Calculated properties

crystal; symmetry; case; functional; result; experiment
Bi3Te4; R-3m; sheet, 1 layer; r²SCAN+D3(BJ); density of states within about 0.2 eV of the Fermi level 0.481 states/eV per atom; -
intermetallic Ca3La2; No. 166; (11-20) facet, 3.7 Å thick; HISS; density of states within about 0.2 eV of the Fermi level 1.385 states/eV per atom; -
intermetallic Zr4CoPt; No. 124; (101) facet, 8.3 Å thick; DFT-LDA; density of states within about 0.2 eV of the Fermi level 1.144 states/eV per atom; -
Pd5Ag4; I4/mmm; (100) surface, 16.8 Å film; HSE06 hybrid DFT; density of states within about 0.2 eV of the Fermi level 0.376 states/eV per atom; -
intermetallic ScAu8Ag2; No. 12; (100) facet, 14.3 Å thick; r2SCAN meta-GGA; density of states within about 0.2 eV of the Fermi level 0.280 states/eV per atom; -
intermetallic Nb2Pd; No. 69; (100) facet, 3.6 Å thick; HSE06 hybrid DFT; density of states within about 0.2 eV of the Fermi level 0.790 states/eV per atom; -
Mo4Cr5; I4/mmm; -; DFT-LDA; density of states within about 0.2 eV of the Fermi level 0.731 states/eV per atom; -
intermetallic Zn3In; -; (001) surface slab, thickness ≈ 8 Å, Al substituted for the outermost In; HSE12s; density of states within about 0.2 eV of the Fermi level 0.263 states/eV per atom; -
PtSeTe; No. 12; (010) facet, 6.0 Å thick; HSE06 hybrid DFT; density of states within about 0.2 eV of the Fermi level 0.470 states/eV per atom; -
intermetallic SrCo2Ga2; No. 129; (100) facet, 6.2 Å thick; GGA-PBEsol; "density of states within about 0.2 eV of the Fermi level 1.001 states/eV per atom; spin polarisation near the Fermi level -25.07 %; largest spin moment on one atom 1.158 μB"; -
tantalum dihydride (TaH2); -; (111) surface slab, thickness ≈ 10 Å, N substituted for the outermost H; GGA-PBEsol; density of states within about 0.2 eV of the Fermi level 0.436 states/eV per atom; -
magnesium ruthenium oxide (MgRuO4); No. 13; (001) facet, 10.1 Å thick; optB86b-vdW; density of states within about 0.2 eV of the Fermi level 0.709 states/eV per atom; -
Hf2Mn3Fe; P63/mmc; (10-10) surface, 4.2 Å film; r2SCAN meta-GGA; "density of states within about 0.2 eV of the Fermi level 0.987 states/eV per atom; spin polarisation near the Fermi level -21.45 %; largest spin moment on one atom 3.948 μB"; -
hafnium cobalt silicide (HfCoSi2); No. 63; (001) facet, 7.8 Å thick; HSEsol; density of states within about 0.2 eV of the Fermi level 0.318 states/eV per atom; -
hafnium titanium germanide (Hf2TiGe2); No. 127; (100) facet, 10.3 Å thick; r2SCAN meta-GGA; density of states within about 0.2 eV of the Fermi level 0.918 states/eV per atom; -
intermetallic CrAl12; -; (001) surface slab, thickness ≈ 8 Å, Zn substituted for the outermost Al; HSE06 hybrid DFT; "density of states within about 0.2 eV of the Fermi level 0.300 states/eV per atom; largest spin moment on one atom 3.285 μB"; -
intermetallic RuPt2Al4; No. 166; (0001) facet, 13.7 Å thick; HSE12s+SOC; density of states within about 0.2 eV of the Fermi level 0.330 states/eV per atom; -
intermetallic MgZrNi2; No. 38; (010) facet, 6.7 Å thick; GGA-PBEsol; density of states within about 0.2 eV of the Fermi level 0.913 states/eV per atom; -
trimanganese silicide (Mn3Si); No. 59; -; HISS; "density of states within about 0.2 eV of the Fermi level 0.231 states/eV per atom; spin polarisation near the Fermi level 31.49 %; largest spin moment on one atom 3.622 μB"; Mn3Si (DO3, Fm-3m): ordered moment = 1.7 μB (for Mn, B site, neutron diffraction)
intermetallic Zr3Ag5; -; (110) surface slab, thickness ≈ 7 Å, Mg substituted for the outermost Ag; r2SCAN meta-GGA; density of states within about 0.2 eV of the Fermi level 0.758 states/eV per atom; -
CoAgCu5; R3m; -; GGA-PBEsol; "density of states within about 0.2 eV of the Fermi level 0.497 states/eV per atom; spin polarisation near the Fermi level -36.61 %; largest spin moment on one atom 1.612 μB"; -
LaRhGe; I41md; (110) surface, 7.6 Å film; r2SCAN meta-GGA; density of states within about 0.2 eV of the Fermi level 0.626 states/eV per atom; -
intermetallic LaRhGa; No. 189; (10-10) facet, 18.4 Å thick; r2SCAN meta-GGA; density of states within about 0.2 eV of the Fermi level 0.740 states/eV per atom; -
Sc3RhNi2; P4/mmm; -; GGA-PBEsol; density of states within about 0.2 eV of the Fermi level 0.529 states/eV per atom; -